- TiN(100) (clean surface), (dimethylamino)dimethyl(octyl)silane adsorbed, in-plane cell area 1.78 nm², pressure of the gas 10 Pa: transition-state theory on r2SCAN+rVV10 (remark: not checked against measurements; crowded by its periodic images) log10 θeq of the intact molecule at 250 °C, neglecting reactions -0.2